DFT results

- BiSc7In8Se16 (space group C2/m): DFT-r2SCAN bulk elastic modulus 43 GPa
- cubic NiIrSi (space group F-43m): DFT-r2SCAN bulk elastic modulus 233 GPa
- monoclinic Ca<sub>2</sub>ZrTiO<sub>6</sub> (space group P2<sub>1</sub>/m): DFT-r2SCAN bulk elastic modulus 174 GPa
- MgNiSi2O6 (space group C2/c): r²SCAN+U bulk elastic modulus 134 GPa
- orthorhombic Nd<sub>2</sub>Co<sub>3</sub>Al<sub>9</sub> (space group Cmcm): DFT-r2SCAN bulk elastic modulus 114 GPa
- rhombohedral KScO<sub>2</sub> (space group R-3m): DFT-r2SCAN bulk elastic modulus 109 GPa
- tetragonal Mg<sub>8</sub>HfPd<sub>40</sub>Sb<sub>7</sub> (space group I4/mmm): DFT-r2SCAN bulk elastic modulus 140 GPa
- NiFe2O4 (space group P4122): r²SCAN+U bulk elastic modulus 198 GPa [experiment: NiFe2O4 (spinel, Fd-3m): bulk modulus = 182 GPa]